DFT results

formula & space group & system & functional & result \\
\hline
ordered W$_{0.5}$Mo$_{0.5}$GeSi & #99 & [110] axis strained uniaxially by +0.5% & PBE & density of states within about 0.2 eV of the Fermi level 0.156 states/eV per atom; energy relative to the unstrained cell 0.414 meV/atom; uniaxial stress, positive in tension 1.921 GPa \\
NaFeAs & P4/nmm & -1.2% biaxial strain in the (001) plane & MS2 & density of states within about 0.2 eV of the Fermi level 0.477 states/eV per atom \\
SnTiC$_{2}$ & #166 & 3 GPa & WC & density of states within about 0.2 eV of the Fermi level 0.208 states/eV per atom; mean Fermi velocity 5.135 10⁵ m/s \\
CdIn2GeO6 & P-6m2 & - & r2SCAN & density of states within about 0.2 eV of the Fermi level 0.075 states/eV per atom \\
Al$_{4}$NPAs$_{2}$ & #25 & - & PBE+D3(BJ) & density of states within about 0.2 eV of the Fermi level 0.199 states/eV per atom \\
V$_{2}$MoRu & #225 & 4.5 GPa & WC & density of states within about 0.2 eV of the Fermi level 0.533 states/eV per atom \\
Ni$_{2}$CuAl$_{3}$ & #99 & [001] axis strained uniaxially by +2.4% & PBEsol & density of states within about 0.2 eV of the Fermi level 0.346 states/eV per atom; energy relative to the unstrained cell 2.953 meV/atom; uniaxial stress, positive in tension 3.194 GPa \\
RuNi & P4/mmm & +3% shear strain between [001] and [100] & PBEsol & density of states within about 0.2 eV of the Fermi level 1.367 states/eV per atom; mean Fermi velocity 3.701 10⁵ m/s; energy relative to the unstrained cell 6.516 meV/atom; shear stress 5.887 GPa \\